{"formula": "Pb2AlBiO6", "sg": "I4/m", "xc": "HSE06", "theoretical band gap [eV]": 1.59}
{"formula": "Y2SiCrO8", "sg": "I-4", "xc": "r²SCAN", "theoretical band gap [eV]": 0.87}
{"formula": "Sc6In2N", "sg": "Fm-3m", "xc": "HSE06", "theoretical band gap [eV]": 0.00}
{"formula": "Sc6TeO12", "sg": "R-3", "case": "pressurized to 4 GPa", "xc": "WC", "theoretical band gap [eV]": 3.90}
{"formula": "VRh", "sg": "Cmmm", "case": "(001) in-plane biaxial strain of -2%", "xc": "r²SCAN", "theoretical band gap [eV]": 0.00}
{"formula": "BePbSn2As4", "sg": "I-4", "xc": "HSE06", "theoretical band gap [eV]": 0.00}
{"formula": "C2H4N2O2", "sg": "P2_1/c", "xc": "MS1", "theoretical band gap [eV]": 4.00}
{"formula": "Ba2Cu2BiAs", "sg": "P-6m2", "case": "at 0.5 GPa", "xc": "BLYP", "theoretical band gap [eV]": 0.00}
{"formula": "GaSb2Se", "sg": "C2/m", "case": "initial space group P-1", "xc": "PBEsol", "theoretical band gap [eV]": 0.00}
{"formula": "SrNa2S2", "sg": "I4/mmm", "xc": "PBEsol", "theoretical band gap [eV]": 2.21}
{"formula": "Pb4Sn2S3Se3", "sg": "Cm", "case": "(100) in-plane biaxial strain of -1.5%", "xc": "MS-PBEl", "theoretical band gap [eV]": 0.28}
{"formula": "MgZn5S6", "sg": "C222", "case": "-3% axial strain along [001] at fixed cross-section", "xc": "PBEsol", "theoretical band gap [eV]": 2.31}